{"formula": "gold diffusion along the CSL heterointerface of Rh(111) and Al-terminated α-phase Al2O3(0001)", "case": "coincidence-site match of 3:1 surface cells, θ = 30°, Al2O3 strain -2.2%, -2.2%", "xc": "RPBE", "remark": "the same calculation in r2SCAN missed its lab check; an idealized interface; the cell's two interfaces act on each other across the thin layer", "energy of the substitutional Au above the most stable state of Au there [eV]": 0.00, "energy of the pair of substitutional Au and a vacancy on Rh sites above the most stable state of Au there [eV]": 0.69}